Simulation summary

* CoCu (10-10) surface (space group P-3m1), 4.3 Å slab: SevenNet-l3i5 (machine-learned potential) surface energy σ 1.8 J m⁻²
* Sc2AlN3 (space group Cmc21), (100) surface, 5.3 Å film: PBEsol theoretical E_gap 0.9 eV
* ordered RuGe0.5Si0.5 (space group P2_1): PBEsol a-axis lattice constant 4.755 Å, unit cell dimension b 4.763 Å, unit-cell parameter c 4.770 Å, theoretical density 9.311 g/cm3, average nearest-neighbor distance 2.412 Å, β angle of the conventional unit cell 90.95 degrees
* chromium(III) fluoride (space group R-3c), Fe dopant on a Cr site (Fe(Cr)), 1 of 8 replaced: r2SCAN a-axis lattice constant 4.919 Å, unit-cell parameter c 13.32 Å, average distance from the impurity site to the 6 nearest atoms 1.924 Å, relative change in mean atomic volume 1.160 %
* ordered Ge0.75Si0.25 (space group P3m1), Sb dopant on a Ge site (Sb(Ge)) (site 6 of 9), 1 of 27 replaced: r2SCAN a-axis lattice constant 3.973 Å, unit-cell parameter c 19.66 Å, average distance from the impurity site to the 4 nearest atoms 2.615 Å, relative change in mean atomic volume 1.685 %
* trirutile MgBi2O6: SevenNet-l3i5 (machine-learned potential) Voigt–Reuss–Hill shear modulus 51.63 GPa, polycrystalline Young's modulus (Hill) 134.4 GPa, second-order elastic constant C11 136.2 GPa, second-order elastic constant C12 97.73 GPa, second-order elastic constant C13 81.51 GPa, second-order elastic constant C33 241.2 GPa
* Ge2BiSbTe4Se (space group Cm): r²SCANh (remark: doubtful: it includes the strain energy of another functional's geometry) mixing enthalpy with respect to Cm Ge2BiSbTe5 and Cm Ge2BiSbSe5 -0.852 meV per atom
* FeB-type HfSi (space group Pnma): PW91 (remark: doubtful: it includes the strain energy of another functional's geometry) formation energy from the elements -0.8 eV/atom; vs expt.: formation enthalpy = -34 kcal/mol (298 K, listed as formation energy)